BaYAgSe3 (barium yttrium silver selenide) (Cmcm) by MACE-MPA-0 (machine-learned potential) → formation energy -1.6 eV/atom
Ag5RhPt2 (P3m1) by MACE-MPA-0 (machine-learned potential) → formation energy 0.1 eV/atom